Au2Cd3In in P3m1, (10-11) surface; r²SCAN (remark: perhaps lowered by a distortion); surface formation energy: 0.54 J/m²
orthorhombic CdSiAsP (102) in I2$_{1}$2$_{1}$2$_{1}$; r²SCAN; surface formation energy: 0.72 J/m²
rhombohedral GeAs$_{3}$S$_{6}$ (0001) in R3; r2SCAN+rVV10; surface formation energy: 0.19 J/m²
Ca2Ga2SiO6(OH)2 in I-42m, (112) surface; r2SCAN+rVV10; surface formation energy: 1.40 J/m²
cubic In$_{2}$CuSe$_{4}$ (110) in Fd-3m; r2SCAN+rVV10; surface formation energy: 0.44 J/m²
rhombohedral Sr$_{2}$F$_{5}$ (10-14) in R3m; r²SCAN (remark: may be polar); surface formation energy: 0.50 J/m²
orthorhombic SnCa$_{3}$F$_{2}$ (221) in Pnma; r²SCAN; surface formation energy: 0.66 J/m²
rhombohedral Er$_{4}$Ba$_{3}$O$_{9}$ (01-12) in R32; r²SCAN; surface formation energy: 0.95 J/m²
BaTaS3 in P63/mmc, (10-10) surface; r²SCAN; surface formation energy: 0.29 J/m²
cubic Ir$_{6}$Sc$_{2}$B (311) in Fm-3m; r²SCAN; surface formation energy: 2.86 J/m²
Sc2BiSe in P63/mmc, (10-10) surface; r²SCAN; surface formation energy: 0.73 J/m²
monoclinic yttrium oxytelluride (Y$_{2}$O$_{2}$Te) in C2/c, (100) facet; r²SCAN (remark: may be polar); surface formation energy: 1.69 J/m²
YPtIn in P-62m, (20-21) surface; r²SCAN; surface formation energy: 1.23 J/m²
NdPt3B in P4mm, (112) surface; r²SCAN; surface formation energy: 1.46 J/m²
monoclinic Zr$_{2}$Sc$_{6}$O (201) in C2/m; r²SCAN; surface formation energy: 1.25 J/m²
rhombohedral Cu$_{5}$Ge (11-20) in R32; r²SCAN; surface formation energy: 1.19 J/m²
Ag2MgGeS4 in Pc, (032) surface; r²SCAN (remark: perhaps lowered by a distortion); surface formation energy: 0.40 J/m²
Hf2ZrCo9 in R-3m, (11-20) surface; r²SCAN; surface formation energy: 2.40 J/m²
cubic Mg$_{3}$NF$_{3}$ (210) in Pm-3m; r²SCAN; surface formation energy: 1.42 J/m²
monoclinic NbZr$_{2}$C (201) in C2/m; r²SCAN (remark: perhaps lowered by a distortion); surface formation energy: 1.39 J/m²
monoclinic barium iridate (11-1) in C2/m; r²SCAN (remark: perhaps lowered by a distortion); surface formation energy: 0.78 J/m²
tetragonal AlHg$_{2}$AgTe$_{4}$ (110) in I-42m; r2SCAN+rVV10; surface formation energy: 0.35 J/m²
orthorhombic MoYC$_{2}$ (102) in Pnma; GGA-PBEsol; surface formation energy: 1.93 J/m²
monoclinic Cd$_{3}$Au$_{2}$Ba (51-2) in C2/m; r²SCAN; surface formation energy: 0.58 J/m²